Q: What does GGA-PBEsol give for orthorhombic Cu3TaSe2S2 (Cmm2) (+2% biaxial strain in the (001) plane)?
A: The unit cell dimension a is 7.826 Å, the length of lattice vector b is 8.093 Å, the unit-cell edge length c is 5.479 Å, the D_calc is 5.681 g/cm³, the mean distance to the closest neighbouring atom is 2.349 Å and the d_min(Se–first shell) is 2.437 Å.